DFT results

crystal & space group & system & theory & remark & result \\
\hline
CoNi5 & P-62m & - & MS-B86bl & - & density of states within about 0.2 eV of the Fermi level 1.301 states/eV per atom; spin polarisation near the Fermi level -76.44 %; largest spin moment on one atom 1.967 μB \\
La2ZnSi & P4/mmm & - & PBEsol & - & lattice constant a 5.046 Å; lattice constant c 3.856 Å; density 6.278 g/cm³; mean distance to the nearest neighbour 3.175 Å \\
GaCuSO & R3m, rhombohedral & - & SOGGA11-X & - & calculated smallest direct gap 3.159 eV \\
Ga$_5$N$_4$Sb & R3m, rhombohedral & - & SOGGA11 & - & volume 14.1 Å³ per atom \\
GeBi2S4 & I-4m2 & - & r²SCAN+rVV10 & - & volume 24.3 Å³ per atom \\
NbIr$_2$Al$_3$ & P4/mmm, tetragonal & - & r2SCAN & - & density 10.67 g/cm³; mean distance to the nearest neighbour 2.623 Å; lattice constant a 2.951 Å; lattice constant c 9.981 Å; mean distance from the Ir site to its 8 nearest neighbours 2.583 Å \\
Cu$_4$Rh$_2$NiAl$_7$ & C2/m, monoclinic & - & HSE06 & - & calculated band gap 0.00 eV \\
PbCd$_5$S$_6$ & P3m1, trigonal & - & SCAN & doubtful: it includes the strain energy of another functional's geometry & formation energy -0.70 eV per atom \\
ordered BBr$_{1.5}$I$_{1.5}$ & Pm, monoclinic & pressurized to 4 GPa & rev-vdW-DF2 & - & volume 26.9 Å³ per atom \\
RbK2Cu3P2 & R-3m & - & r²SCAN+rVV10 & doubtful & mean electron effective mass 0.38 electron masses \\
B2 NiMn & - & +1% (001) biaxial strain & r2SCAN & - & density of states within about 0.2 eV of the Fermi level 0.514 states/eV per atom; mean Fermi velocity 4.256 10⁵ m/s; spin polarisation near the Fermi level -37.45 %; largest spin moment on one atom 3.891 μB; orbital moment of the most magnetic element 0.002 μB; energy relative to the unstrained cell 1.621 meV/atom \\
Ca$_3$Nb$_2$O$_8$ & R$\bar{3}$m, rhombohedral & - & r2SCAN & - & volume 14.5 Å³ per atom \\
Ca2CdZnO2S2 & P3m1 & - & HSE06 & - & calculated band gap 3.15 eV \\
NaEuAg$_2$Cu$_2$Ge$_4$ & C222, orthorhombic & - & r2SCAN & - & volume 19.0 Å³ per atom \\
Ru$_4$AuGa$_5$ & P4/mmm, tetragonal & - & PBEsol & - & lowest optical phonon at the zone centre (negative if imaginary) 42.58 cm⁻¹ \\
CaFeNiSi$_2$ & I$\bar{4}$m2, tetragonal & - & LDA & - & density of states within about 0.4 eV of the Fermi level 0.617 states/eV per atom \\